Calculated properties

Th solute at the Σ9(114)[1-10] STGB in fcc Ir, Ir-site substitution, d = 0.9 Å from the GB plane, GB area per solute 1.25 nm² by DFT (r2SCAN) (remark: this method missed its lab check) -> energy change on moving the solute from a substitutional site in bulk Ir to the segregation site -2.85 eV